Simulation summary

We ran r2SCAN+rVV10//rev-vdW-DF2 on the reaction Mo(N(CH3)2)3* → Mo(N(CH3)2)2* + N(CH3)2* on Mo(110) (remark: the same calculation in rev-vdW-DF2 missed its lab check) and found that its activation barrier from the adsorbed reactant is 0.54 eV.

We ran optB88-vdW//rev-vdW-DF2 on the reaction Ru(tmm)(CO)3* → Ru(CH2C(CH)CH2)(CO)3* + H* on Ru(0001) precovered with 7.5 H per nm² (1.59 nm² cell, tmm: trimethylenemethane) (remark: the same calculation in rev-vdW-DF2 missed its lab check on clean surfaces' barriers; an adsorbed state may be short-lived) and found that its activation barrier from the adsorbed reactant is 0.34 eV.